Calculations on WSnSe4 (P2/m) (at a pressure of 4 GPa) with rev-vdW-DF2 yield a longest W bond length in the first coordination shell of 2.555 Å and a relative volume change of -7.946 %.

Calculations on WTa2CN2 (Pm) ([001] axis strained uniaxially by +3.6%) with DFT-r2SCAN yield a longest W bond length in the first coordination shell of 2.165 Å and an average transverse strain of -0.919 %.

With DFT-PBE, we obtain for W2VNb (P2/m) ([010] axis strained uniaxially by -2.4%) a longest W bond length in the first coordination shell of 3.249 Å and an average transverse strain of 0.869 %.

With DFT-PBE, we obtain for VW (Cmmm) (-3% biaxial strain in the (001) plane) a longest W bond length in the first coordination shell of 2.682 Å and an ε_zz (z normal to the (001) plane) of 3.507 %.

With PBE+D3(BJ), we obtain for Sn2WNbS8 (Cm) ([100] axis strained uniaxially by +1%) a longest W bond length in the first coordination shell of 2.441 Å and an average transverse strain of -0.186 %.

With DFT-r2SCAN, we obtain for SnWO5 (Pm) (+1.5% biaxial strain in the (010) plane) a longest W bond length in the first coordination shell of 2.062 Å and an ε_zz (z normal to the (010) plane) of -0.384 %.

Calculations on W2Mo (Cmme) (+2.4% biaxial strain in the (001) plane) with DFT-r2SCAN yield a longest W bond length in the first coordination shell of 2.814 Å and an ε_zz (z normal to the (001) plane) of -1.878 %.

Calculations on W2Nb2As3P5 (Cm) ([010] axis strained uniaxially by -1%) with DFT-r2SCAN yield a longest W bond length in the first coordination shell of 2.976 Å and an average transverse strain of 0.209 %.

With DFT-r2SCAN, we obtain for ReW3 (Immm) ([010] axis strained uniaxially by +1.6%) a longest W bond length in the first coordination shell of 2.756 Å and an average transverse strain of -0.446 %.

Calculations on CuGaW2O8 (C2/c) (+2% biaxial strain in the (100) plane) with DFT-r2SCAN yield a longest W bond length in the first coordination shell of 2.200 Å and an ε_zz (z normal to the (100) plane) of -1.901 %.

With DFT-PBEsol, we obtain for WFe (Cmmm) (-2.4% biaxial strain in the (001) plane) a longest W bond length in the first coordination shell of 3.054 Å and an ε_zz (z normal to the (001) plane) of 2.131 %.

Calculations on WNbO4 (Cmmm) ([001] axis strained uniaxially by +0.75%) with DFT-PBE yield a longest W bond length in the first coordination shell of 2.056 Å and an average transverse strain of -0.192 %.